Calculated properties

Ca-doped InAs (F-43m, 2.8×10²⁰ cm⁻³, 1.56% of In sites substituted), host at its undoped r2SCAN+rVV10 lattice constants, with regularly spaced neutral dopants by r²SCAN (remark: the same calculation in HSE06 missed its lab check) -> change from spin-orbit coupling in the optical effective mass (undoped host with as many holes in rigid bands) 21 %
anatase TiO2 (I41/amd) with F on 3.12% of the O sites (1.8×10²¹ cm⁻³), periodic array of neutral dopants, at the undoped r2SCAN lattice by r²SCAN (remark: the same calculation in HSE06 missed its lab check) -> change from spin-orbit coupling in the optical effective mass (undoped host with as many electrons in rigid bands) 0.0 %
Cd-doped GaSb (F-43m, 6.25% of Ga sites substituted, 1.1×10²¹ cm⁻³), host at its undoped r2SCAN+rVV10 lattice constants, with regularly spaced neutral dopants by r²SCAN (remark: the same calculation in HSE06 missed its lab check) -> change from spin-orbit coupling in the optical effective mass (undoped host with as many holes in rigid bands) 29 %
β-Ga2O3 (C2/m) with Re on 4.17% of the Ga sites (1.6×10²¹ cm⁻³), periodic array of neutral dopants, site beside 6 O, at the undoped r2SCAN lattice, site symmetry m by r²SCAN (remark: the same calculation in HSE06 missed its lab check; dopant states pin the Fermi level, so the carrier count is an estimate) -> change from spin-orbit coupling in the optical effective mass (undoped host with as many electrons in rigid bands) 0.0 %
α-Ga2O3 (R-3c) with Hf on 3.12% of the Ga sites (1.3×10²¹ cm⁻³), periodic array of neutral dopants, at the undoped r2SCAN lattice by r²SCAN (remark: the same calculation in HSE06 missed its lab check) -> change from spin-orbit coupling in the optical effective mass (undoped host with as many electrons in rigid bands) 0.0 %
Si-doped cubic BN (F-43m) with 1.56% of the B sites substituted (1.3×10²¹ cm⁻³), neutral dopants arranged periodically, cell fixed to the undoped r2SCAN cell by r²SCAN (remark: the same calculation in HSE06 missed its lab check) -> change from spin-orbit coupling in the optical effective mass (undoped host with as many electrons in rigid bands) 0.0 %
S-substituted InN (P63mc, N-site dopant fraction 2.78%, dopant density 8.9×10²⁰ cm⁻³), neutral dopants arranged periodically, cell fixed to the undoped r2SCAN cell by r²SCAN (remark: the same calculation in HSE06 missed its lab check) -> change from spin-orbit coupling in the optical effective mass (undoped host with as many electrons in rigid bands) 0.0 %